Calculated properties

Compound, System, Method, Remark, Result
interstitial H in non-crystalline In-Ge oxide of metal ratio In:Ge = 5:1, averaged over samples, HSE06 (relaxed in HSE06) + transition-state theory with r2SCAN prefactors, "a learned potential made the glass; the activation energy is too high, to judge by measurements on In-Ga-Zn oxides", "log10 of the defect's diffusivity in cm²/s (charge +1, at 100 °C) -16.7; log10 of the defect's diffusivity in cm²/s (charge +1, at 200 °C) -13.6; log10 of the defect's diffusivity in cm²/s (charge +1, at 300 °C) -11.5; log10 of the defect's diffusivity in cm²/s (charge +1, at 400 °C) -10.1"
H interstitial in amorphous In-Ga-Zn-O (In:Ga:Zn = 1:4:1), "174-atom cell, configuration 5", HSE06 (relaxed in HSE06) + transition-state theory with r2SCAN prefactors, "a learned potential made the glass; the activation energy is too high, to judge by measurements", "log10 of the defect's diffusivity in cm²/s (charge +1, at 100 °C) -20.1; log10 of the defect's diffusivity in cm²/s (charge +1, at 200 °C) -16.1; log10 of the defect's diffusivity in cm²/s (charge +1, at 300 °C) -13.4; log10 of the defect's diffusivity in cm²/s (charge +1, at 400 °C) -11.6"
H interstitial in amorphous In-Si-Zn-O (In:Si:Zn = 3:1:2), "145-atom cell, configuration 2", HSE06 + transition-state theory with r2SCAN prefactors, "a learned potential made the glass; the activation energy is too high, to judge by measurements on In-Ga-Zn oxides", "log10 of the defect's diffusivity in cm²/s (charge +1, at 100 °C) -19.1; log10 of the defect's diffusivity in cm²/s (charge +1, at 200 °C) -15.4; log10 of the defect's diffusivity in cm²/s (charge +1, at 300 °C) -13.0; log10 of the defect's diffusivity in cm²/s (charge +1, at 400 °C) -11.3"
interstitial H in amorphous In-W-Zn oxide (In:W:Zn = 3:1:2), mean over samples, DD-PBE0 + transition-state theory with r2SCAN prefactors, "a learned potential made the glass; the activation energy is too high, to judge by measurements on In-Ga-Zn oxides", "log10 of the defect's diffusivity in cm²/s (at 100 °C, Fermi level at the conduction band minimum, with trapping at charge -1) -29.3; log10 of the defect's diffusivity in cm²/s (at 200 °C, Fermi level at the conduction band minimum, with trapping at charge -1) -23.3; log10 of the defect's diffusivity in cm²/s (at 300 °C, Fermi level at the conduction band minimum, with trapping at charge -1) -19.4; log10 of the defect's diffusivity in cm²/s (at 400 °C, Fermi level at the conduction band minimum, with trapping at charge -1) -16.7"
interstitial H in non-crystalline In-Si oxide of metal ratio In:Si = 5:1, "155-atom cell, configuration 1", r2SCAN + transition-state theory, "a learned potential made the glass; the activation energy is too high, to judge by measurements on In-Ga-Zn oxides", "log10 of the defect's diffusivity in cm²/s (charge +1, at 100 °C) -17.8; log10 of the defect's diffusivity in cm²/s (charge +1, at 200 °C) -14.5; log10 of the defect's diffusivity in cm²/s (charge +1, at 300 °C) -12.3; log10 of the defect's diffusivity in cm²/s (charge +1, at 400 °C) -10.7"
interstitial H in amorphous In-Ga-Sn oxide (In:Ga:Sn = 4:1:1), 155-atom sample no. 6, HSE06 + transition-state theory with r2SCAN prefactors, "a learned potential made the glass; the activation energy is too high, to judge by measurements on In-Ga-Zn oxides", "log10 of the defect's diffusivity in cm²/s (charge +1, at 100 °C) -21.6; log10 of the defect's diffusivity in cm²/s (charge +1, at 200 °C) -17.1; log10 of the defect's diffusivity in cm²/s (charge +1, at 300 °C) -14.3; log10 of the defect's diffusivity in cm²/s (charge +1, at 400 °C) -12.3"
"H interstitial defect in amorphous InGaZnO₄, cooling rate = 270 K/ps", "168-atom cell, configuration 5", HSE06 (relaxed in HSE06) + transition-state theory with r2SCAN prefactors, "a learned potential made the glass; the activation energy is too high, to judge by measurements", "log10 of the defect's diffusivity in cm²/s (charge +1, at 100 °C) -14.1; log10 of the defect's diffusivity in cm²/s (charge +1, at 200 °C) -11.6; log10 of the defect's diffusivity in cm²/s (charge +1, at 300 °C) -9.9; log10 of the defect's diffusivity in cm²/s (charge +1, at 400 °C) -8.8"
interstitial H in non-crystalline In-Ga oxide of metal ratio In:Ga = 1:2, "180-atom cell, configuration 2", DD-PBE0 + transition-state theory with r2SCAN prefactors, "a learned potential made the glass; the activation energy is too high, to judge by measurements", "log10 of the defect's diffusivity in cm²/s (charge +1, at 100 °C) -16.7; log10 of the defect's diffusivity in cm²/s (charge +1, at 200 °C) -13.5; log10 of the defect's diffusivity in cm²/s (charge +1, at 300 °C) -11.5; log10 of the defect's diffusivity in cm²/s (charge +1, at 400 °C) -10.1"